Within r²SCAN-L, Ca2 Sc1 Se3 (space group C2/m, no. 12) is found to have a calculated band gap of 0.00 eV.
Within DFT-PBEsol, Cd3 S2 Se4 Zn3 (space group P3m1, no. 156) (+1.6% uniaxial strain along [1-100]) is found to have a frequency of the lowest Γ-point optical mode (negative values denote imaginary frequencies) of 24.46 cm-1.
Within PBEsol+D3(BJ), PCl3 (space group P63) (at 1.5 GPa) is found to have a volume of 23.3 Å³/atom.
Within DFT-PBEsol, ordered W3Ge0.5Si0.5 (space group Pm-3, no. 200) is found to have a volume of 14.9 Å³/atom.
Within SG4, SrIrZn2 (space group R3m) is found to have a volume of 21.7 Å³/atom.
Within rVV10, Au1 In1 Pt1 (space group Imma, no. 74) is found to have a DOS within ~0.2 eV of E_F of 0.214 states/eV per atom.
Sr1 Zn5 (space group P6/mmm, no. 191) was studied in DFT-r2SCAN, where its enthalpy of formation equals -0.23 eV atom⁻¹.
Hf1 Ru2 Si1 (space group P4/mmm, no. 123) was studied in PET-OMAD-S (machine-learned potential), where its isotropic shear modulus μ (Hill approximation) equals 127.2 GPa, its aggregate Young's modulus Y (VRH) equals 323.3 GPa, its largest normal-mode wavenumber at the simulation cell's Brillouin-zone center equals 277.1 cm-1, its VRH Poisson's ratio equals 0.271, its polycrystalline P-wave velocity equals 5.846 km/s and its transverse acoustic velocity v_T in polycrystalline form equals 3.277 km/s.
Within PET-OMat-S (machine-learned potential), S2 Sn1 (space group Pa-3, no. 205) is found to have a volume of 26.7 Å³/atom.
Within PBEsol+SOC, Ge1 Ta1 (space group I41md, no. 109) is found to have a DOS within ~0.2 eV of E_F of 0.829 states/eV per atom and an avg. Fermi velocity v_F of 2.257 10⁵ m/s.
Nb1 W1 Zr1 (space group Imma, no. 74) was studied in r²SCAN+SOC, where its DOS within ~0.4 eV of E_F equals 1.057 states/eV per atom.
Within DFT-PBEsol, Rh1 Sn2 (space group Fm-3m, no. 225) (on the lattice of PtSn2) is found to have a calculated band gap of 0.00 eV. When unstrained Rh1 Sn2 (C16, I4/mcm) is measured, the band gap is 0 eV (a metal, no gap).
Rb2HgF5 (space group P4/mmm) (on the lattice of Cs2HgF5) was studied in DFT-HSE06, where its frequency of the lowest Γ-point optical mode (negative values denote imaginary frequencies) equals -49.49 cm-1.
Within DFT-PBEsol, Al2 In1 N3 (space group I-4m2, no. 119) is found to have a frequency of the lowest Γ-point optical mode (negative values denote imaginary frequencies) of 156.6 cm-1, an isotropic average of the lattice thermal conductivity tensor at room temperature of 89.14 W/(m·K), a phonon thermal conductivity perpendicular to the c-axis at room temperature of 108.8 W/(m·K) and a κ_l,avg (300 K, no isotope scattering) of 89.72 W/(m·K).
Bi1 In1 Sn1 (space group F-43m, no. 216) was studied in DFT-HSE06, where its DOS within ~0.2 eV of E_F equals 0.317 states/eV per atom and its avg. Fermi velocity v_F equals 7.312 10⁵ m/s.
Within DFT-PBEsol, LaCo2Al2B (space group P4/mmm) is found to have a magnetization M of 0.18 μB/atom.
Within MACE-MPA-0+D3(BJ) (machine-learned potential), Br4 Cs1 Cu2 Li1 (space group I222, no. 23) (-0.5% uniaxial strain along [100]) is found to have a volume of 31.3 Å³/atom.
F6 Pd1 Rb2 (space group P-3m1, no. 164) was studied in r²SCAN+D3(BJ) (remark: doubtful), where its electron band mass equals 3.99 m₀.
Ru4 Ti3 V1 (space group Im-3m, no. 229) was studied in DFT-PBEsol, where its enthalpy of formation equals -0.62 eV atom⁻¹.
Ir1 Ru3 Sr8 (space group Pm-3m, no. 221) was studied in DFT-PBEsol, where its bulk modulus equals 37 GPa.
Within DFT-HSE06, Zr3NbO8 (space group P-43m) is found to have a volume of 10.9 Å³/atom.
Within DFT (LDA), hexagonal GeSb4Te7 (+2.4% uniaxial strain along [1-100]) is found to have a volume of 30.2 Å³/atom.
Cr1 N2 Ti1 (space group P4/mmm, no. 123) was studied in DFT-r2SCAN (remark: doubtful: the cell and its end members may not have kept one structure), where its mixing enthalpy with respect to Fm-3m TiN and Fm-3m CrN equals -33.48 meV atom⁻¹.
CoAlSi (space group F-43m) was studied in DFT-PBEsol, where its room-temperature resistivity equals 15.6 μΩ-cm.